Within CCSD(T)//ωB97X-D3(BJ), the dipolar dissociation (DD) channel e⁻ + CrOF$_4$ → F⁻ + [CrOF$_3$]⁺ + e⁻ (gas phase) (remark: not checked against measurements; some of this molecule's thresholds have a large triples correction) is found to have a 0 K thermochemical limit for the reaction of 9.53 eV.

Within DD-r2SCAN, Ga$_{\mathrm{Sn}}$ in cassiterite (SnO$_2$) (net magnetization 1 μB (q = 0), 0 μB (q = -1)) (remark: the carrier changes its orbital on the way; such barriers missed their lab check, and real ones can be far lower) is found to have a classical activation energy for electron capture at charge 0, from the CC diagram of 0.30 eV, a ΔE$_b$ for e⁻ capture (Marcus), initial charge state 0 of 0.39 eV and a Marcus barrier for hole capture in charge state -1 of 0.00 eV.

W$_{\mathrm{Al}}$ in wurtzite AlN (q = +2, spin 1/2, defects at 1×10²⁶ m⁻³, phonon-electron scattering omitted, mean over crystal directions) was studied in PBEsol (partly with r2SCAN force constants) + T-matrix and Boltzmann transport (remark: the same calculation in r2SCAN missed its lab check on dopants that give free carriers; the defect's scattering is probably a little low; leaves out scattering by the defect's spin or reorientation; from a small supercell, whose images affect the defect strongly; the force constants are rough; sensitive to a small gap between the defect's levels), where its suppression of the phonon thermal conductivity at 300 K equals 73 % and its increase in thermal resistivity at 300 K equals 8.5 m K/kW.

the Ru(chd)(CO)$_3$/CH$_3$CH(CH$_3$)OH thermal ALD process for Ru on Ru(0001) (doses: 10 Pa for 2 s then 100 Pa for 10 s, with 5 s purges, chd: 1,3-cyclohexadiene) was studied in a mean-field microkinetic model on rev-vdW-DF2 (worse than guessing on published processes) (remark: this model missed its lab check; the model has no sink for the precursor's carbon, so any that stays limits growth; by-products leave only because the model's crowding weakens their binding; unlimited, CVD-like growth from an endless supply of gas, with solid C favoured; not yet steady), where its net Ru growth per cycle at 300 °C equals 320 atoms/nm².

Within DFT-r2SCAN, a free-standing 0.65 nm thick (110) film of Ru$_2$Al$_3$ in I4/mmm (at 300 K, for charge transport in the [1$\bar{1}$0] direction in a slab of 3 atomic planes) (remark: not checked against measurements) is found to have a G$_{ball}$/W of 5.55 G₀/nm, a conductance per unit cross-section in the ballistic limit of 0.659 ×10¹⁵ S/m², a ratio of ballistic conductance per cross-sectional area to that of the bulk of 1.28 and a bulk-normalized conductivity (CRTA, same τ as bulk) of 0.917.

An ordered monolayer of the carboxylic acid C13H26O2 (R-COOH → RCOO* + H*, R = dodecyl, H* on a surface anion) on unpassivated (010) face of β-Ga$_2$O$_3$ (molecules packed at 2.91 per nm², 2 to a cell) was studied in rev-vdW-DF2 (remark: not checked against measurements; the uncoated surface has a lower, rebuilt form), where its ΔE$_{rxn}$ per molecule (vs uncoated surface + gas, negative if favourable) equals -3.41 eV and its reaction energy per unit area relative to the uncoated surface and gas-phase molecules (negative = favorable) equals -9.9 eV/nm².

Within DFT-r2SCAN, an O atom (bonded to 2 Ga and 1 Zn; 3.70 Å from the defect) at an O vacancy with one H 3.1 Å away (charge -1; as H on metal; the missing O was bonded to 1 In, 1 Ga and 2 Zn; the metals nearest to the vacant site are In at 1.7 Å, In at 2.1 Å, Zn at 2.2 Å, Ga at 2.7 Å and Zn at 3.2 Å) in a-In–Ga–Zn–O with cation ratio In:Ga:Zn = 1:1:2 (remark: not checked against measurements; a learned potential made the glass; metals trap two of the electrons, and in HSE06 such forms are almost never as stable as charge +1; includes a lasting rearrangement of the glass; without the cell's charged background, about 0.2 eV higher per unit of positive charge; with the core hole its sign may differ) is found to have an initial-state O 1s core-level binding energy shift relative to the O average in the defect-free film of 0.06 eV and an initial-state contribution to the O 1s binding energy shift, referenced to the same atom with no defect present of 0.03 eV.

Within DFT-r2SCAN, Pt$_{\mathrm{C}}$ in ZrC in Fm$\bar{3}$m (Δμ$_i$ ≤ 0 and vacancy E$_f$ ≥ 0 as the only bounds on the rich limits, no limits from other compounds) (remark: not checked against measurements) is found to have a Pt impurity formation energy in the Zr-rich limit, referenced to bulk Pt of 2.10 eV and a Pt impurity formation energy in the C-rich limit, referenced to bulk Pt of 3.25 eV.

Within r2SCAN on r2SCAN+rVV10 geometries, a C atom (in C4H12N2Zr; bonded to 3 H and N; one of 4 alike) of the adsorbed product of the step O-H* + O-Zr(NMe2)3* → (O)2Zr(NMe2)2* + HNMe2 (earlier: Zr(NMe2)4 binds at O-H and loses NMe2 as HNMe2) on amorphous InGaZnO4 with 6.9 OH per nm² (coverage 0.86 per nm²) (remark: one small patch, and a learned potential made the glass; the surface is metastable, as it has a lower form; the product may have lower forms) is found to have an atoms-in-molecules (AIM) charge on C in the ground state of 0.36 e, a net Bader charge of the core-ionized carbon atom, core-hole charge included of -0.76 e, a number of electrons gained by the adsorbate on core-hole formation from Bader analysis, which overestimates the charge transfer of 0.17 and a full span of initial-state C 1s XPS shifts within the set of like atoms (highest − lowest) of 0.25 eV.

An O atom (bonded to 3 In and 1 Zn; 3.39 Å from the defect) at an O vacancy (charge 0; the missing O was bonded to 3 In; nearest metals In at 1.6 Å, In at 1.7 Å, In at 2.0 Å and In at 3.8 Å) in amorphous indium-zinc oxide (5:1 In:Zn) was studied in HSE06 on r2SCAN geometries (remark: such values missed their lab check; a learned potential made the glass; the sign means little, as η is near 1), where its ¹⁷O quadrupole coupling C_Q (eQV_zz/h) equals 2.81 MHz.

Within ωB97M-V/SMD//B3LYP-D4, the intermediate in the aqueous cleavage of the Si-N bond of Si(NHSiH$_3$)(OH)$_2$-NHSiH$_3$ (a cluster model of silicon nitride) by H$_2$F$_3$⁻ (3 further explicit waters, etchant at 1 mol/L, associative path; at this point: adduct) is found to have a Wiberg bond index of the Si–N bond to the leaving group of 0.41, an IAO charge on the central Si atom of 1.84 e, an IAO atomic charge on the departing N atom of -0.95 e and a Wiberg bond index of the newly formed Si–F bond of 0.48.

The recoil ejection of Ti from the surface of TiN(100) slab, bare before N was replaced by 2 O at 11.2 per nm² (Ti sitting 0.44 Å below the top atom, 5-fold coordinated to substrate O, one run after a 11.6 eV kick straight out along the normal, lateral cell area 0.71 nm², 0 K) was studied in r2SCAN molecular dynamics, where its sphere-integrated magnetic moment on the Ti after 8.05 fs equals 0.74 μB, its sphere-integrated magnetic moment on the Ti after 16.75 fs equals 1.20 μB, its sphere-integrated magnetic moment on the Ti after 24.8 fs equals 1.60 μB, its sphere-integrated magnetic moment on the Ti after 36.21 fs equals 1.89 μB, its sphere-integrated magnetic moment on the Ti after 50.79 fs equals 2.10 μB and its sphere-integrated magnetic moment on the Ti after 67.63 fs equals 2.22 μB.